Simulation summary

Hg2ZnTe3 (P3m1), (11-20) surface, 4.5 Å film | HSE12s | computed direct gap Eg,dir: 2.285 eV
Ge2SnF8 (C2/m), sheet, 3 layers | optB88-vdW | computed direct gap Eg,dir: 3.525 eV
CaAg₂S₂ (#164), (112̄0) slab, 4.1 Å slab | GW (G₀W₀@r2SCAN) | computed direct gap Eg,dir: 3.085 eV
Na₃Ca₂BiO₆ (#70), (001) slab, 10.0 Å slab | r²SCAN | computed direct gap Eg,dir: 2.100 eV